Computed values

crystal  space group  system  theory  result
Zr4InC2S  P-6m2  neutral C vacancy, 32-atom cell  GGA-PBEsol  DOS near EF (about ±0.4 eV) 0.378 states/eV per atom
triclinic Si₄As₃NO₂  P1, triclinic  -  r²SCAN  photon energy at which the absorption coefficient reaches 10 μm⁻¹ 2.758 eV; optical reflectivity at a wavelength of 589 nm 26.34 %; index of refraction n for 589 nm light 3.107; optical constant k at λ = 589 nm 0.053; index of refraction n for 193 nm light 1.920; optical constant k at λ = 193 nm 1.828
tetragonal SnHg₃S₄  I4̄2m, tetragonal  (100) surface, 15.0 Å film  r²SCAN  electron affinity (EA) 4.3 eV
tetragonal BaMgCuAs₂  I4̄m2, tetragonal  (100) surface, 8.4 Å film  GGA-PBEsol  E_vac − EF 3.5 eV